DFT results

formula & space group & system & method & remark & result \\
\hline
Pt$_{2}$MoTe$_{6}$ & C2/m, #12 & - & LDA & - & density of states within about 0.2 eV of the Fermi level 0.585 states/eV per atom; spin polarisation near the Fermi level 8.74 %; largest spin moment on one atom 1.716 μB \\
Ag$_{5}$Pt$_{3}$ & R$\bar{3}$m, #166 & - & rMS-RPBEl & doubtful & density of states within about 0.2 eV of the Fermi level 0.386 states/eV per atom \\
Al$_{5}$N$_{4}$P & I$\bar{4}$m2, #119 & - & GGA-PBEsol & - & density of states within about 0.2 eV of the Fermi level 0.089 states/eV per atom \\
L21 SnCuNi$_{2}$ & - & +3% shear strain between [110] and [001] & HSE & - & density of states within about 0.2 eV of the Fermi level 0.368 states/eV per atom; mean Fermi velocity 9.066 10⁵ m/s; energy relative to the unstrained cell 3.539 meV/atom; shear stress 2.932 GPa \\
Au$_{3}$Mo & I4/mmm, #139 & - & AM05 & - & density of states within about 0.2 eV of the Fermi level 0.893 states/eV per atom; mean Fermi velocity 2.427 10⁵ m/s; spin polarisation near the Fermi level 35.93 %; largest spin moment on one atom 0.835 μB \\
BiBa$_{3}$O & Pm$\bar{3}$m, #221 & +2% biaxial strain in the (111) plane & MN12-SX & - & density of states within about 0.2 eV of the Fermi level 0.542 states/eV per atom \\
Os$_{3}$Mo & Pmmn, #59 & - & r²SCAN & - & density of states within about 0.2 eV of the Fermi level 0.755 states/eV per atom \\
Cu8Ga & I4/mmm & - & AM05 & - & density of states within about 0.2 eV of the Fermi level 0.326 states/eV per atom \\
MoReS4 & P-6m2 & on the lattice of MoReSe4 & mBEEF & - & density of states within about 0.2 eV of the Fermi level 0.417 states/eV per atom \\
Au$_{4}$Ti & I4/m, #87 & +0.5% uniaxial strain along [100] & r²SCAN & - & density of states within about 0.2 eV of the Fermi level 0.647 states/eV per atom \\
AgCu5P & P4/mmm & +2.4% biaxial strain in the (100) plane, other dimensions held & LDA & - & density of states within about 0.2 eV of the Fermi level 0.339 states/eV per atom \\
orthorhombic tungsten diphosphide & - & +2.25% shear strain between [001] and [100] & HSE & - & density of states within about 0.2 eV of the Fermi level 0.120 states/eV per atom \\
Mn2FeZnC & P4/mmm & - & SCAN & - & density of states within about 0.2 eV of the Fermi level 0.444 states/eV per atom; spin polarisation near the Fermi level -5.81 %; largest spin moment on one atom 3.317 μB \\
Zn$_{3}$BN$_{3}$ & P4/mmm, #123 & - & r²SCAN & - & density of states within about 0.2 eV of the Fermi level 0.046 states/eV per atom \\
Ni$_{3}$Ti & Fm$\bar{3}$m, #225 & - & r²SCAN & - & density of states within about 0.2 eV of the Fermi level 0.817 states/eV per atom; mean Fermi velocity 2.630 10⁵ m/s \\
Co$_{5}$Cu & Cmmm, #65 & +2.25% biaxial strain in the (100) plane, other dimensions held & LDA & - & density of states within about 0.2 eV of the Fermi level 1.176 states/eV per atom; spin polarisation near the Fermi level -70.67 %; largest spin moment on one atom 1.665 μB \\
Hf2Zr2Al3 & P6/mmm & +1% biaxial strain in the (0001) plane & GGA-PBEsol & - & density of states within about 0.2 eV of the Fermi level 0.524 states/eV per atom; energy relative to the unstrained cell 2.655 meV/atom; mean in-plane stress, positive in tension 2.368 GPa \\
manganese tetraboride & Pnnm, #58 & +2% biaxial strain in the (100) plane & AM05 & - & density of states within about 0.2 eV of the Fermi level 0.189 states/eV per atom; spin polarisation near the Fermi level -21.11 %; largest spin moment on one atom 0.572 μB \\
Hf2Zr2NbN5 & R-3m & - & HSE & doubtful & density of states within about 0.2 eV of the Fermi level 0.272 states/eV per atom \\
AlIn$_{3}$NAs$_{3}$ & P3m1, #156 & on the lattice of Ga3AlNAs3 & GGA-PBEsol & - & density of states within about 0.2 eV of the Fermi level 0.085 states/eV per atom \\
Ir$_{5}$Ca & P6/mmm, #191 & - & LDA (VWN) & - & density of states within about 0.2 eV of the Fermi level 1.435 states/eV per atom \\
Ti2FeCo & P4/mmm & - & GGA-PBEsol & - & density of states within about 0.2 eV of the Fermi level 0.859 states/eV per atom; mean Fermi velocity 2.757 10⁵ m/s; spin polarisation near the Fermi level 22.66 %; largest spin moment on one atom 0.585 μB; magnetocrystalline anisotropy (positive for an easy axis) 0.002 meV/atom; magnetocrystalline anisotropy per volume (positive for an easy axis) 0.023 MJ/m³ \\
Ga$_{2}$Ni$_{3}$IrCo$_{2}$ & P$\bar{4}$m2, #115 & +1.5% biaxial strain in the (001) plane, other dimensions held & r²SCAN & - & density of states within about 0.2 eV of the Fermi level 0.607 states/eV per atom; spin polarisation near the Fermi level -50.37 %; largest spin moment on one atom 1.825 μB; energy relative to the unstrained cell 6.898 meV/atom; mean in-plane stress, positive in tension 5.879 GPa \\
ScBN$_{2}$ & C2/m, #12 & +2% uniaxial strain along [100] & rev-vdW-DF2 & - & density of states within about 0.2 eV of the Fermi level 0.136 states/eV per atom \\